We ran rev-vdW-DF2//r²SCAN+rVV10 on the reaction Ru(EtCp)2 → C14H17Ru* + H* (by C-H scission; Ru(EtCp)2 = bis(ethylcyclopentadienyl)ruthenium) at a full inhibitor layer of acetylacetone (enol) (bound by Hacac → C5H7O2* + ½ H2; 2.7 per nm²), less one molecule per cell, on clean W(110) (lateral cell area: 1.48 nm²) (remark: not checked against measurements; a spectator ligand has slipped on or left its metal) and found that its energy of the transition state with respect to the separated reactants is -0.70 eV, its ΔE‡ (from the adsorbed state) is 0.53 eV, its TS energy on the inhibited surface relative to that on the uninhibited surface, each at its best site is 2.76 eV and its reaction energy from the separated reactants to the adsorbed products is -1.56 eV.

We ran ωB97M-V//r²SCAN+rVV10 on the reaction FC6H4NH2 → C6H5FN* + H* (by N-H scission, opening one of the surface's Si-N bonds) on amorphous Si3N4 with 4.3 NH2 and 4.3 NH per nm² (1.16 nm² cell) (remark: r2SCAN+rVV10 missed its lab check on barriers; a lower path may exist; its edge-sharing tetrahedra may be unusually reactive; one patch of a glass that a learned potential made; the slab has a lower form) and found that its energy of the transition state with respect to the separated reactants is 0.77 eV.

We ran ωB97M-V//r²SCAN+rVV10 on the reaction O-H* + HfCp(NMe2)3 → O-Hf(C5H5)(NMe2)2* + HNMe2 (HfCp(NMe2)3 = (cyclopentadienyl)tris(dimethylamido)hafnium) at a full inhibitor layer of HCOOH (bound by HCOOH + OH* → CHO2* + H2O; 6.7 per nm²), less one molecule per cell, on a-HfO2 with a surface OH coverage of 6.7 per nm² (lateral cell area: 1.19 nm²) (remark: not checked against measurements; a lower path may exist; a surface atom is drawn up, over an unknown barrier; one patch of a glass that a learned potential made; other bonds change too; the top may be a constrained point on the way into the layer) and found that its energy of the transition state with respect to the separated reactants is 0.91 eV and its TS energy on the inhibited surface relative to that on the uninhibited surface, each at its best site is 2.72 eV.

We ran optB88-vdW//r²SCAN+rVV10 on the reaction O-H* + HfCp2Me2 → O-Hf(C5H5)2Me* + CH4 (HfCp2Me2 = bis(cyclopentadienyl)dimethylhafnium) at a full inhibitor layer of acetic acid (bound by AcOH + OH* → C2H3O2* + H2O; 3.4 per nm²), less one molecule per cell, on a-SiO2 with a surface OH coverage of 4.1 per nm² (lateral cell area: 1.45 nm²) (remark: not checked against measurements; one patch of a glass that a learned potential made; the slab has a lower form) and found that its energy of the transition state with respect to the separated reactants is -0.34 eV, its ΔE‡ (from the adsorbed state) is 0.68 eV, its TS energy on the inhibited surface relative to that on the uninhibited surface, each at its best site is 0.72 eV, its reaction energy from the separated reactants to the adsorbed products is -2.35 eV and its overall reaction energy, separated reactants to separated products is -2.54 eV.

When the reaction Ru(chd)(CO)3 → C9H7O3Ru* + H* (by C-H scission; Ru(chd)(CO)3 = tricarbonyl(1,3-cyclohexadiene)ruthenium) at a full inhibitor layer of butanal (bound by butanal → C4H7O* + ½ H2; 3.8 per nm²), less one molecule per cell, on clean Ru(0001) (lateral cell area: 1.57 nm²) is calculated with rev-vdW-DF2//r²SCAN+rVV10 (remark: not checked against measurements; an unconfirmed saddle; the inhibitors move aside, over an unknown barrier), the energy of the transition state with respect to the separated reactants is 0.09 eV, the ΔE‡ (from the adsorbed state) is 0.59 eV and the TS energy on the inhibited surface relative to that on the uninhibited surface, each at its best site is 2.50 eV.

We ran r²SCAN+rVV10 on the reaction O-H* + WF6 → O-WF5* + HF at a full inhibitor layer of aniline (bound by aniline + OH* → C6H6N* + H2O; 4.5 per nm²) on amorphous Al2O3 with 7.2 OH per nm² (1.11 nm² cell) (remark: not checked against measurements; a higher saddle may lie on the way; an unconfirmed saddle; one patch of a glass that a learned potential made; the slab has a lower form) and found that its energy of the transition state with respect to the separated reactants is 2.01 eV, its ΔE‡ (from the adsorbed state) is 2.32 eV and its TS energy on the inhibited surface relative to that on the uninhibited surface, each at its best site is 2.73 eV.

When the reaction [C4H12NSi]* + Ru(EtCp)2 → EtCp* + [C4H12NSi]Ru(EtCp)* (Ru(EtCp)2 = bis(ethylcyclopentadienyl)ruthenium) at a full inhibitor layer of bis(dimethylamino)dimethylsilane (bound by SiMe2(NMe2)2 + H* → SiC4H12N* + C2H7N; 2.3 per nm²) on hydroxylated m-ZrO2(-111) slab carrying 4.5 bridging OH per nm² (lateral cell area: 1.33 nm²) is calculated with rev-vdW-DF2//r²SCAN+rVV10 (remark: not checked against measurements; from a constrained structure, not a true saddle; the reference layer relaxed to a lower form), the energy of the transition state with respect to the separated reactants is 5.26 eV and the ΔE‡ (from the adsorbed state) is 5.78 eV.

When the reaction MoO2Cl2 → MoO2Cl* + Cl* at a full inhibitor layer of hexafluoroacetylacetone (enol) (bound by Hhfac → C5HO2F6* + ½ H2; 2.8 per nm²) on bare (100) face of TiN (lateral cell area: 1.78 nm²) is calculated with rev-vdW-DF2//r²SCAN+rVV10 (remark: not checked against measurements; an unconfirmed saddle), the energy of the transition state with respect to the separated reactants is 0.75 eV and the TS energy on the inhibited surface relative to that on the uninhibited surface, each at its best site is 4.00 eV.

When the reaction CoCp2 → Co(C5H5)* + C5H5* (CoCp2 = bis(cyclopentadienyl)cobalt) at a full inhibitor layer of butanethiol (bound by BuSH → C4H9S* + ½ H2; 6.1 per nm²) on bare Cu(111) (1.48 nm² cell) is calculated with r²SCAN+rVV10 (remark: not checked against measurements; a surface atom is drawn up, over an unknown barrier; from a constrained structure, not a true saddle), the energy of the transition state with respect to the separated reactants is 3.12 eV, the ΔE‡ (from the adsorbed state) is 3.45 eV and the TS energy on the inhibited surface relative to that on the uninhibited surface, each at its best site is 2.97 eV.

We ran rev-vdW-DF2//r²SCAN+rVV10 on the reaction MoO2Cl2 → MoO2Cl* + Cl* at a full inhibitor layer of pyrrole (bound by pyrrole → C4H4N* + ½ H2; 4.6 per nm²) on clean Mo(110) (lateral cell area: 1.54 nm²) (remark: not checked against measurements; the inhibitors move aside, over an unknown barrier; the top may be a constrained point on the way into the layer) and found that its energy of the transition state with respect to the separated reactants is -0.42 eV.